[HSE06 on r2SCAN geometries] amorphous Ga-Zn oxide (Ga:Zn = 5:1), O atom (bonded to 2 Ga and 2 Zn; 3.61 Å from the defect) at an O vacancy (charge +2; the missing O was bonded to 3 Ga; nearest metals Ga at 2.0 Å, Ga at 2.2 Å, Ga at 2.2 Å, Ga at 3.1 Å and Ga at 3.6 Å) (remark: such values missed their lab check; a learned potential made the glass): C_Q(¹⁷O) = -2.77 MHz
[r2SCAN] amorphous Ga-Zn-O with Ga:Zn = 1:1, O atom (bonded to 2 Ga and 1 Zn; 3.42 Å from the defect) at interstitial H (charge -1; as H on metal; nearest metals Ga at 1.5 Å, Zn at 2.8 Å, Zn at 2.9 Å, Ga at 3.1 Å and Ga at 3.2 Å) (remark: such values missed their lab check; a learned potential made the glass; usually not the lowest form at this charge): C_Q(¹⁷O) = 6.21 MHz, quadrupolar asymmetry parameter ηQ = 0.24
[r2SCAN] amorphous Ga-Zn oxide (Ga:Zn = 2:1), O atom (bonded to 2 Ga and 1 Zn; 2.76 Å from the defect) at an O vacancy with one H 2.2 Å away (charge -1; as H on metal; the missing O was bonded to 2 Ga and 1 Zn; the metals nearest to the vacant site are Ga at 1.2 Å, Zn at 1.9 Å, Ga at 2.4 Å, Ga at 2.7 Å and Zn at 3.1 Å) (remark: such values missed their lab check; a learned potential made the glass; metals trap two of the electrons): C_Q(¹⁷O) = 5.67 MHz, quadrupolar asymmetry parameter ηQ = 0.26
[LAK on r2SCAN geometries] amorphous In-Ga oxide (In:Ga = 1:2), O atom (bonded to 1 In and 2 Ga at 1.90 to 2.09 Å), defect-free, quenched sample 4 (remark: such values missed their lab check; a learned potential made the glass): C_Q(¹⁷O) = 4.74 MHz
[LAK on r2SCAN geometries] amorphous In-Ga-Zn oxide (In:Ga:Zn = 1:1:2), O atom (bonded to 2 Ga and 1 Zn; 3.86 Å from the defect) at an O vacancy (charge +2; the missing O was bonded to 4 Zn; nearest metals Zn at 2.2 Å, Zn at 2.5 Å, Zn at 2.6 Å, Ga at 3.3 Å and Ga at 3.6 Å) (remark: such values missed their lab check; a learned potential made the glass): C_Q(¹⁷O) = 5.04 MHz
[LAK on r2SCAN geometries] a-InGaZnO (In:Ga:Zn = 2:1:2), O atom (bonded to 2 In, 1 Ga and 1 Zn; 3.95 Å from the defect) at an O vacancy (charge +2; the missing O was bonded to 2 In and 1 Zn; nearest metals In at 1.7 Å, In at 2.4 Å, Zn at 2.8 Å, Ga at 3.1 Å and Zn at 3.5 Å) (remark: such values missed their lab check; a learned potential made the glass): C_Q(¹⁷O) = 3.12 MHz
[r2SCAN] amorphous In-Zn-O with In:Zn = 1:2, O atom (bonded to 1 In and 3 Zn; 2.58 Å from the defect) at an O vacancy (charge 0; the missing O was bonded to 4 Zn; nearest metals Zn at 1.4 Å, Zn at 1.6 Å, Zn at 1.7 Å, Zn at 2.3 Å and Zn at 3.1 Å) (remark: such values missed their lab check; a learned potential made the glass): C_Q(¹⁷O) = -3.98 MHz, quadrupolar asymmetry parameter ηQ = 0.65
[HSE06 on r2SCAN geometries] amorphous Ga-Zn-O with Ga:Zn = 1:5, O atom (bonded to 2 Ga and 1 Zn; 3.62 Å from the defect) at interstitial H (charge -1; as H on metal; nearest metals Zn at 1.6 Å, Zn at 1.7 Å, Zn at 3.1 Å, Zn at 3.5 Å and Ga at 3.5 Å) (remark: such values missed their lab check; a learned potential made the glass; usually not the lowest form at this charge; includes a lasting rearrangement of the glass): C_Q(¹⁷O) = 5.41 MHz
[HSE06 on r2SCAN geometries] a-InGaZnO (In:Ga:Zn = 2:1:3), O atom (bonded to 2 In and 2 Zn; 2.93 Å from the defect) at an O vacancy holding one H (charge +1; as H on metal; the missing O was bonded to 1 In, 1 Ga and 1 Zn; nearest metals Zn at 1.9 Å, In at 2.2 Å, In at 3.0 Å, Zn at 3.1 Å and Zn at 3.1 Å) (remark: such values missed their lab check; a learned potential made the glass; includes a lasting rearrangement of the glass): C_Q(¹⁷O) = 3.24 MHz
[r2SCAN] amorphous In-Ga-O with In:Ga = 2:1, O atom (bonded to 4 In; 2.83 Å from the defect) at an O vacancy (charge 0; the missing O was bonded to 2 In and 2 Ga; nearest metals Ga at 1.6 Å, Ga at 1.7 Å, In at 2.6 Å, In at 2.8 Å and Ga at 3.4 Å) (remark: such values missed their lab check; a learned potential made the glass; includes a lasting rearrangement of the glass): C_Q(¹⁷O) = 3.40 MHz, quadrupolar asymmetry parameter ηQ = 0.30
[LAK on r2SCAN geometries] a-InGaZnO (In:Ga:Zn = 2:3:1), O atom (of a hydroxyl; neighbours Ga at 1.93 Å (which has 5 O), In at 2.14 Å (6 O); H at 0.977 Å; 0.98 Å from the defect) at interstitial H (charge -1; as a hydroxyl; nearest metals In at 2.6 Å, Ga at 2.6 Å, In at 2.7 Å, Ga at 2.8 Å and In at 2.8 Å) (remark: such values missed their lab check; a learned potential made the glass; metals trap two of the electrons, and in HSE06 such forms are almost never as stable as charge +1; includes a lasting rearrangement of the glass): C_Q(¹⁷O) = -6.18 MHz, quadrupolar asymmetry parameter ηQ = 0.68
[r2SCAN] amorphous In-Ga-O with In:Ga = 1:5, O atom (bonded to 3 In; 3.71 Å from the defect) at interstitial H (charge -1; as H on metal; nearest metals Ga at 1.6 Å, Ga at 2.3 Å, Ga at 2.4 Å, Ga at 2.9 Å and In at 3.2 Å) (remark: such values missed their lab check; a learned potential made the glass; usually not the lowest form at this charge): C_Q(¹⁷O) = 4.15 MHz, quadrupolar asymmetry parameter ηQ = 0.32